GGA-PBEsol run on Cs3NbO4 [Imm2] finished: electron band mass = 0.53 mₑ